DFT results

compound  space group  system  functional  remark  result
Sn4PtS10  P-3m1, no. 164  Va_{S}⁰ center (site 2 of 5), 45-atom simulation cell, with respect to the elemental phases  rVV10  -  defect formation energy 1.4 eV
Na3LiO4  Cm  -  PBEsol+D3  doubtful: the cell and its end members may not have kept one structure  ΔH_mix relative to LiO (C2/m) and NaO (C2/m) 44.01 meV per atom